Simulation summary

When a polar Pca2_1 ZrO₂(001) slab between the Ti faces of two TiN(111) electrodes shorted together (8 cation planes thick, rock-salt TiN strained to fit the film, abrupt single-domain model, polarization counted from cubic fluorite, with 1/2 F added for each outermost cation at its top interface, polarized toward the top interface, planes counted from the interface that the polarization points away from) is calculated with r2SCAN+rVV10 (remark: not checked against measurements), the out-of-plane polar cation-anion offset in cation plane 2 is 0.27 Å, the out-of-plane polar cation-anion offset in cation plane 3 is 0.28 Å, the out-of-plane polar cation-anion offset in cation plane 4 is 0.28 Å, the out-of-plane polar cation-anion offset in cation plane 5 is 0.29 Å, the out-of-plane polar cation-anion offset in cation plane 6 is 0.28 Å and the out-of-plane polar cation-anion offset in cation plane 7 is 0.28 Å.